Computed values

CuGeO2 (space group P4mm, tetragonal), at p = 1 GPa
functional: rev-vdW-DF2
volume: 13.6 Å³/atom